AgScCl4 (space group C2/m) was studied in HSE, where its theoretical E$_{g}$^dir equals 3.14 eV and its theoretical band gap including spin-orbit coupling equals 3.12 eV. Within r²SCAN, cubic AlCMn$_{3}$ (space group Pm$\bar{3}$m, no. 221) is found to have an average Bader charge of Mn of 0.44 e, an average Bader charge of Al of 0.36 e and an average Bader charge of C of -1.68 e.